At the ωB97M-V//ωB97X-D3(BJ) level, the gas-phase dissociation TaF5(CO) → TaF5 + CO (remark: not checked against measurements) shows a BDE at 0 K of 0.38 eV.
At the PBE0-D3(BJ)//ωB97X-D3(BJ) level, the gas-phase dissociation GeCl3(Me-amd) → GeCl3 + Me-amd (Me-amd: N,N'-dimethylacetamidinato) (remark: not checked against measurements) shows a BDE at 0 K of 3.22 eV.
At the PBE0-D3(BJ)//ωB97X-D3(BJ) level, the gas-phase dissociation AlMe3(AsH3) → AlMe3 + AsH3 (remark: not checked against measurements) shows a BDE at 0 K of 0.38 eV.
According to B2GP-PLYP-D3(BJ)//ωB97X-D3(BJ), the gas-phase dissociation ReOF5 → ReOF4 + F (remark: not checked against measurements) has a BDE at 0 K of 2.90 eV.
According to ωB97M-V//ωB97X-D3(BJ), the gas-phase dissociation TiCl(OMe)3 → TiCl(OMe)2 + OCH3 (remark: not checked against measurements) has a BDE at 0 K of 3.80 eV.
At the B2GP-PLYP-D3(BJ)//ωB97X-D3(BJ) level, the reaction Mo(C6H6)(CO)2(g) → Mo(C6H6)(CO)(g) + CO(g) (remark: not checked against measurements) shows a BDE at 0 K of 2.18 eV.
According to B2GP-PLYP-D3(BJ)//ωB97X-D3(BJ), the removal of one bromine atom from an isolated ZnBr2 molecule to leave ZnBr (remark: not checked against measurements) has a BDE at 0 K of 3.77 eV.
According to PBE0-D3(BJ)//ωB97X-D3(BJ), the gas-phase dissociation CH2=NH → H2CN + H (parent molecule: methanimine) (remark: not checked against measurements) has a BDE at 0 K of 3.57 eV.
According to B2GP-PLYP-D3(BJ)//ωB97X-D3(BJ), the gas-phase dissociation Al(OMe)2 → Al(OMe) + OCH3 (remark: not checked against measurements) has a BDE at 0 K of 2.77 eV.
At the r2SCAN-D4//ωB97X-D3(BJ) level, the removal of one fluorine atom from an isolated HfFCl2 molecule to leave HfCl2 (remark: not checked against measurements) shows a BDE at 0 K of 7.02 eV.
According to PBE0-D3(BJ)//ωB97X-D3(BJ), the gas-phase dissociation Al(SiH3)Cl2 → AlCl2 + SiH3 (remark: not checked against measurements) has a BDE at 0 K of 2.91 eV.
According to CCSD(T)//ωB97X-D3(BJ), the removal of one fluorine atom from an isolated PbF3 molecule to leave PbF2 (remark: not checked against measurements) has a BDE at 0 K of 1.32 eV.
According to B2GP-PLYP-D3(BJ)//ωB97X-D3(BJ), the gas-phase dissociation PhPO3H2 → Ph + PO(OH)2 (parent molecule: phenylphosphonic acid) (remark: not checked against measurements) has a BDE at 0 K of 4.37 eV.
According to CCSD(T)//ωB97X-D3(BJ), the gas-phase dissociation MoO(NH2) → MoO + NH2 (remark: not checked against measurements; some of this molecule's thresholds have a large triples correction) has a BDE at 0 K of 4.05 eV.
According to PBE0-D3(BJ)//ωB97X-D3(BJ), the removal of one hydrogen atom from an isolated In(O)H molecule to leave InO (remark: not checked against measurements) has a BDE at 0 K of 2.32 eV.
At the r2SCAN-D4//ωB97X-D3(BJ) level, the removal of one oxygen atom from an isolated AsOF molecule to leave AsF (remark: not checked against measurements) shows a BDE at 0 K of 5.53 eV.